formula  space group  theory  result
monoclinic Rb2LaUTe4  P2/m  r²SCAN+rVV10  d_NN(U–Te) 3.20 Å; d_NN(La–Te) 3.24 Å; d_NN(Rb–Te) 3.63 Å
tetragonal Ca4AmN5  I4/m  DFT-r2SCAN  d_NN(Am–N) 2.09 Å; d_NN(Ca–N) 2.42 Å